First-principles data

orthorhombic ThAlCN [Cmcm]
functional: r²SCAN+rVV10
E_form: -1.1 eV atom⁻¹

tetragonal KBe₄P₃ [P4/mmm]
functional: HSE06
computed smallest direct band-gap energy Eg,dir: 1.65 eV